First-principles data

According to r²SCAN+D3(BJ), TiPt2Se4Te2 (space group P-3m1) (-1% axial strain in the [11-20] direction) has a magnetic moment of 0.03 Bohr magnetons per atom.
According to HSE, TiAuAg2 (space group I4/mmm) (at the lattice parameters of ScAuAg2) has a magnetic moment of 0.43 Bohr magnetons per atom.
At the DFT-LDA level, MnGa (space group Cmcm) shows a magnetic moment of 1.30 Bohr magnetons per atom.
According to r²SCAN, Rh2Ni3 (space group Immm) (-1.5% biaxial strain in the (100) plane) (remark: doubtful: two programs disagree under PBEsol) has a magnetic moment of 0.90 Bohr magnetons per atom.
At the HISS level, MgVO3 (space group Cmcm) (-3% axial strain in the [001] direction) shows a magnetic moment of 0.20 Bohr magnetons per atom.
According to r²SCAN+SOC, KGdTe2 (space group R-3m) (+1.6% axial strain in the [0001] direction) has a magnetic moment of 1.74 Bohr magnetons per atom.
At the HISS level, Mg2ZnCu2O5 (space group Imm2) (at the lattice parameters of Mg2ZnCd2O5) shows a magnetic moment of 0.20 Bohr magnetons per atom.
At the GGA-PBEsol level, CeNiAs (space group P6_3/mmc) shows a magnetic moment of 0.25 Bohr magnetons per atom.